With r2SCAN meta-GGA, we obtain for Fe at an interstitial site (Feᵢ) in cubic C (carbon) (space group Fd3̄m, no. 227) (ground-state configuration along the migration path) (remark: this method missed its lab check) a min eig(P_ij), elastic dipole tensor, q = +1, E_F − E_VBM = 0 (positive for expansion) of 20.2 eV, a median eigenvalue of P_ij for q = +1 and E_F = E_v (positive = lattice expansion) of 36.4 eV and a largest principal elastic dipole component, q = +1, Fermi level referenced to and set at the VBM (positive sign for lattice dilation) of 72.2 eV.
Calculations on lone Zn adatom on a suspended 1H-MoS₂ sheet, one layer thick, with a 21.8° tilt boundary of pentagons and heptagons with S-S bonds (adsorption minimum, periodically repeated 120-atom sheet) with HSE06+rVV10 on r²SCAN+rVV10 geometries (remark: the cell has a second, opposite boundary) yield an ε_HOMO relative to E_vac on the atom's side of -5.78 eV and a lowest unoccupied molecular orbital (LUMO) energy with respect to the vacuum on the atom's side of the sheet of -5.41 eV.
Calculations on an In atom (bonded to 5 O at 2.06 to 2.26 Å) in amorphous InGaZnO₄ (quenched structure 1, no defects) with LAK on r²SCAN geometries (remark: such values missed their lab check, which had only other elements; a learned potential made the glass) yield a ¹¹⁵In quadrupolar coupling constant C_Q of 304 MHz.
Calculations on the gas-phase reaction Al(CH3CH(CH3)O)(C2H5)2 → Al(C2H5)2(CH3) + CH3CHO with ωB97M(2)//PBE0-D3(BJ) (remark: not checked against measurements) yield an enthalpy change for the reaction at 298 K of 178.0 kJ mol⁻¹.